Q: What does r²SCAN+rVV10 give for an aminated monoclinic HfO2(001) slab (bridging NH2: 3.8 nm⁻², bridging OH: 3.8 nm⁻²) with 7.6 HF nm⁻² adsorbed (1.05 nm² cell) (remark: a rebuilt layer, which a real surface needn't reach; the starting surface has a lower form)?
A: The back-bond scission count per cell is 8.